Calculated properties

Crystal	System	Theory	Remark	Result
gas-phase conversion of PtCl₂(CO)₂ to Pt(SiH₃)Cl(CO)₂ via silylation by SiH₄ with release of HCl	-	CCSD(T)//ωB97X-D3(BJ)	not checked against measurements	heat of reaction ΔH at 298 K -25.6 kJ mol⁻¹
gas-phase reaction SiH2(CH3)2 → Si(CH3)2 + H2	-	r2SCAN-D4//PBE0-D3(BJ)	not checked against measurements	ΔH_rxn at 298 K 246.0 kJ mol⁻¹
the gas-phase reaction Ge2H6 + HF → GeH2(GeH3)F + H2	-	r2SCAN-D4//PBE0-D3(BJ)	-	heat of reaction at 298 K (ΔH, negative if exothermic) -41.9 kJ mol⁻¹
gas-phase reaction Ru(EtCp)(dmpd) → Ru(EtCp) + dmpd	dmpd: 2,4-dimethylpentadienyl	CCSD(T)//PBE0-D3(BJ)	not checked against measurements	ΔH_rxn at 298 K 541.8 kJ mol⁻¹
gas-phase reaction Al(EtCp)(CH3)2 → AlH(CH3)2 + cyclo[C(CHCH3)CHCHCHCH]	-	r2SCAN-D4//PBE0-D3(BJ)	the same calculation in ωB97M-V missed its lab check	ΔH_rxn at 298 K 179.4 kJ mol⁻¹
gas-phase reaction Hf(MeCp)2Me(OMe) + H2O → Hf(MeCp)Me(OH)(OMe) + MeCpH	-	r2SCAN-D4//PBE0-D3(BJ)	not checked against measurements	heat of reaction at 298 K (ΔH, negative if exothermic) 0.9 kJ mol⁻¹
gas-phase reaction Ru(dmpd)2 + NH3 → Ru(dmpd)(NH2) + Hdmpd	dmpd: 2,4-dimethylpentadienyl	CCSD(T)//PBE0-D3(BJ)	not checked against measurements	heat of reaction at 298 K (ΔH, negative if exothermic) 185.2 kJ mol⁻¹
gas-phase reaction Al(C2H5)2(MeCp) → Al(C2H5)(MeCp)(CH2) + CH3	-	rev-vdW-DF2//PBE0-D3(BJ)	not checked against measurements	ΔH_rxn at 298 K 341.7 kJ mol⁻¹
the gas-phase reaction AlH2(iBu) → AlH + isobutane	-	ωB97M(2)//PBE0-D3(BJ)	not checked against measurements	heat of reaction at 298 K (ΔH, negative if exothermic) 101.7 kJ mol⁻¹
the gas-phase ligand exchange Cu(acac)2 + AlCl3 → Cu(acac)Cl + Al(acac)Cl2	acac: acetylacetonate	ωB97M-V//ωB97X-D3(BJ)	not checked against measurements	heat of reaction ΔH at 298 K -118.3 kJ mol⁻¹; molar Gibbs energy change on reaction at 100 °C and a pressure of 1 bar -123.8 kJ mol⁻¹; molar Gibbs energy change on reaction at 200 °C and a pressure of 1 bar -125.0 kJ mol⁻¹; molar Gibbs energy change on reaction at 300 °C and a pressure of 1 bar -126.2 kJ mol⁻¹; molar Gibbs energy change on reaction at 400 °C and a pressure of 1 bar -127.4 kJ mol⁻¹
the gas-phase reaction YCl3 + H2O → YCl2(OH) + HCl	-	ωB97M-V//PBE0-D3(BJ)	not checked against measurements	heat of reaction at 298 K (ΔH, negative if exothermic) 34.5 kJ mol⁻¹; ΔGr at 298 K and 1 bar 32 kJ mol⁻¹; ΔGr at 500 K and 1 bar 30 kJ mol⁻¹; ΔGr at 700 K and 1 bar 27 kJ mol⁻¹
the gas-phase reaction GaH2(NHtBu) → GaH + tBuNH2	-	PBE0-D3(BJ)	not checked against measurements	heat of reaction at 298 K (ΔH, negative if exothermic) 114.6 kJ mol⁻¹; reaction entropy ΔSr (298 K, 1 bar) 144 J/(mol K)
the gas-phase reaction Si(CH3)3(N(CH3)2) → Si(CH3)3(N(CH2)(CH3)) + H	-	ωB97M(2)//PBE0-D3(BJ)	not checked against measurements	ΔH_rxn at 298 K 379.1 kJ mol⁻¹
gas-phase reaction cyclo[CH(CH2CH3)CH2CH2CH2CH2] → cyclo[CH(CH2)CH2CH2CH2CH2] + CH3	-	CCSD(T)//PBE0-D3(BJ)	not checked against measurements	ΔH_rxn at 298 K 369.9 kJ mol⁻¹
gas-phase reaction Y(OiPr)3 + H2O → Y(OH)(OiPr)2 + iPrOH	-	r2SCAN-D4//PBE0-D3(BJ)	not checked against measurements	heat of reaction at 298 K (ΔH, negative if exothermic) 6.6 kJ mol⁻¹
gas-phase reaction TiCl4 + H2 → TiHCl3 + HCl	-	PBE0-D3(BJ)	not checked against measurements	heat of reaction at 298 K (ΔH, negative if exothermic) 162.8 kJ mol⁻¹; reaction entropy ΔSr (298 K, 1 bar) 41 J/(mol K)
gas-phase reaction ReO3(OiPr) → ReO3H + Me2CO	-	ωB97M-V//PBE0-D3(BJ)	not checked against measurements	heat of reaction at 298 K (ΔH, negative if exothermic) 118.3 kJ mol⁻¹; ΔGr at 298 K and 1 bar 67 kJ mol⁻¹; ΔGr at 500 K and 1 bar 31 kJ mol⁻¹; ΔGr at 700 K and 1 bar -5 kJ mol⁻¹
the gas-phase reaction CH3CH2SH + Si(O)(OSiH3)3 → CH3CHSH + Si(OH)(OSiH3)3	second reactant: a molecular model of a non-bridging oxygen, which is an Si-O radical; surface modeled: silica	ωB97M-V//ωB97X-D3(BJ)	not checked against measurements	heat of reaction ΔH at 298 K -117.2 kJ mol⁻¹; molar Gibbs energy change on reaction at 100 °C and a pressure of 1 bar -118.5 kJ mol⁻¹; molar Gibbs energy change on reaction at 200 °C and a pressure of 1 bar -119.4 kJ mol⁻¹; molar Gibbs energy change on reaction at 300 °C and a pressure of 1 bar -120.5 kJ mol⁻¹; molar Gibbs energy change on reaction at 400 °C and a pressure of 1 bar -121.8 kJ mol⁻¹
gas-phase reaction SiBr3CH3 → SiBr3 + CH3	-	PBE0-D3(BJ)	not checked against measurements	ΔH_rxn at 298 K 362.6 kJ mol⁻¹; reaction entropy ΔS at T = 298 K and p = 1 bar 165 J/(mol K)
the gas-phase oxidative addition Rh(MeCp) + HCl → RhH(MeCp)Cl	-	r2SCAN-D4//ωB97X-D3(BJ)	the same calculation in ωB97M-V missed its lab check on transition metals' reaction enthalpies	heat of reaction ΔH at 298 K -243.5 kJ mol⁻¹
the gas-phase oxidative addition Ir(MeCp) + HCl → IrH(MeCp)Cl	-	PBE0-D3(BJ)//ωB97X-D3(BJ)	the same calculation in ωB97M-V missed its lab check on transition metals' reaction enthalpies; strong spin-orbit coupling is left out	heat of reaction ΔH at 298 K -348.5 kJ mol⁻¹
gas-phase reaction Al(EtCp)Cl2 → Al(EtCp)Cl + Cl	-	r2SCAN-D4//PBE0-D3(BJ)	not checked against measurements	ΔH_rxn at 298 K 465.9 kJ mol⁻¹
gas-phase reaction Hf(CH3O)(MeCp)2(CH3) → Hf(cyclo[C(CH2)CHCHCHCH])(MeCp)(CH3) + CH3OH	-	optB88-vdW//PBE0-D3(BJ)	not checked against measurements	ΔH_rxn at 298 K 235.8 kJ mol⁻¹
gas-phase reaction CH3CH2CH2N(CH3)CH3 → CH3N(CH2)CH3 + C2H5	-	optB88-vdW//PBE0-D3(BJ)	not checked against measurements	ΔH_rxn at 298 K 308.6 kJ mol⁻¹